With r2SCAN shifted to the HSE06 gap, we obtain for YBa$_{4}$SbO$_{8}$ (No. 65) a real part of the refractive index for E ∥ a at 589 nm of 1.93, a refractive index along the b axis at 589 nm of 1.97 and a refractive index n$_{c}$ at 589 nm of 1.93.